First-principles data

With HSE06@PBE, we obtain for LuAgS2 (I41/amd, #141) (-1.6% biaxial strain parallel to (100)) a computed smallest valence-to-conduction band gap at the same k-point of 3.671 eV.

Calculations on VMoC2 (P4/mmm, #123) (+2.25% biaxial strain parallel to (110)) with GGA-PBEsol yield a computed bandgap energy of 0.00 eV.

Calculations on LaB2 (P6/mmm) (-1.5% biaxial strain in the (11-20) plane) with GGA-PBEsol yield an average DOS within approximately ±0.2 eV of the Fermi level of 0.530 states/eV per atom, an average Fermi velocity of 5.537 10⁵ m/s and a mean in-plane stress σ∥ (positive = tensile) of -5.082 GPa.

With GGA-PBEsol, we obtain for ordered AlP0.5As0.5 (R-3m, #166) a mean atomic volume of 17.0 Å^3/atom.

With SevenNet-l3i5 (machine-learned potential), we obtain for ordered HfGe0.5Si0.5O4 (C2/m, #12) (remark: without LO-TO splitting) a top zone-centre optical mode of 778 cm⁻¹.

With PET-OMAD-S (machine-learned potential), we obtain for Mn3Ir (P63/mmc, #194) (+2.4% biaxial strain parallel to (10-10)) an energy relative to the unstrained structure of 20.93 meV atom⁻¹ and a mean in-plane stress σ∥ (positive = tensile) of 12.02 GPa.

Calculations on GaAl2As3 (Imm2, #44) (under an applied pressure of 3 GPa) with GLLB-SC yield a mh* (harmonic average over directions) of 0.243 m_0.

With GGA-PBE, we obtain for PtCu2Al (C2/m, #12) (under uniaxial strain of -2% in the [100] direction) a largest Al–ligand distance in the first coordination shell of 2.799 Å and a mean lateral strain ε_lat of 0.756 %.

Calculations on ordered In0.5Sc0.25Al0.25N (I-42m, #121) (keeping the In2GaAlN4 lattice) with GGA-PBE yield an average nearest-neighbor distance ⟨dNN⟩ of 1.978 Å and an avg. NN distance at the Sc site (4 neighbors) of 2.080 Å.

Calculations on HfZr2SiO8 (P-4m2, #115) with SevenNet-0 (machine-learned potential) yield an E_form of -2.94 eV atom⁻¹.

Calculations on LiAu3 (Pm-3m, #221) with RPBE (remark: doubtful) yield an average DOS within approximately ±0.2 eV of the Fermi level of 0.337 states/eV per atom and an average Fermi velocity of 7.920 10⁵ m/s.

Calculations on CdZn2O3 (Imm2, #44) with PW91 yield a computed bandgap energy of 0.26 eV.

Calculations on Ru2Ir (C2/c, #15) with GGA-PBE (remark: doubtful: it includes the strain energy of another functional's geometry) yield an E_form of -0.02 eV atom⁻¹.

With r²SCAN+D3(BJ), we obtain for Mg2SbTe2 (P63/mmc, #194) (remark: doubtful) an average DOS within approximately ±0.2 eV of the Fermi level of 0.887 states/eV per atom.

Calculations on 2H-CuAlO2 (P63/mmc, #194) with GGA-PBE yield a lowest zone-center optical phonon frequency (negative if imaginary) of 75.17 cm⁻¹.

Calculations on Fe3Si3P (Pnma) with GGA-PBE yield a largest local spin magnetic moment μ_spin of 0.820 μB.

Calculations on HfO2 (Pca21) (+3% shear strain between [100] and [010]) with LAK yield a mh* (harmonic average over directions) of 2.071 m_0.

Calculations on YSc2GaN4 (I4/mmm, #139) with MACE-MPA-0 (machine-learned potential) yield an elastic constant C44 of 114.2 GPa.

Calculations on ordered Al2S1.5Se1.5 (P2/m, #10) (under uniaxial strain of -1.5% in the [100] direction) with DFT-LDA yield a computed smallest valence-to-conduction band gap at the same k-point of 0.464 eV.

Calculations on ordered Mg0.75Cd0.125Zn0.125S (Cmmm, #65) with DFT-LDA yield a computed smallest valence-to-conduction band gap at the same k-point of 0.843 eV.

With PET-OMAD-S (machine-learned potential), we obtain for w-BN (under uniaxial strain of +1% in the [1-100] direction) an energy relative to the unstrained structure of 1.513 meV atom⁻¹ and a uniaxial normal stress (compression negative) of 8.284 GPa.

With MS2, we obtain for ordered CaMg0.5Hg0.5NI (Cmm2, #35) an average electron effective mass of 0.39 m_0.

With MACE-MPA-0 (machine-learned potential), we obtain for KLaSn2O6 (I-42m, #121) a lowest zone-center optical phonon frequency (negative if imaginary) of -111.4 cm⁻¹.

Calculations on Rb2PNO6 (Pm, #6) (keeping the K2PNO6 lattice) with GGA-PBEsol yield an average nearest-neighbor distance ⟨dNN⟩ of 1.641 Å and an avg. NN distance at the Rb site (12 neighbors) of 3.019 Å.

With GGA-PBE, we obtain for Ti2HfMoSi4 (Pmm2, #25) (under an applied pressure of 6 GPa) a mean atomic volume of 14.8 Å^3/atom.

With LAK, we obtain for AlTaN2O (C2/m, #12) (ε_biax = +2.4% in the (001) plane, all other strains zero) a computed bandgap energy of 1.86 eV.

With RPBE, we obtain for HgSbTe2 (P-6m2, #187) (remark: doubtful) an average DOS within approximately ±0.2 eV of the Fermi level of 0.774 states/eV per atom and an average Fermi velocity of 3.450 10⁵ m/s.

With GGA-PBEsol, we obtain for Heusler CrFe2Al an E_form of -0.20 eV atom⁻¹.

Calculations on TiNb (Pm-3m) with LDA (VWN) (remark: doubtful: it includes the strain energy of another functional's geometry) yield a ΔE relative to Pmmn of -47.05 meV atom⁻¹.

Calculations on BaFe2S4 (I4/m, #87) (under uniaxial strain of -0.5% in the [001] direction) with AM05 yield a mean atomic volume of 19.5 Å^3/atom.

Calculations on Sn3GeSi8 (Cm, #8) with PET-OMAD-S (machine-learned potential) (remark: without LO-TO splitting) yield a top zone-centre optical mode of 458 cm⁻¹.

Calculations on ordered Ge0.2Si0.8C (P3m1, #156) with r²SCAN yield a mean atomic volume of 10.6 Å^3/atom.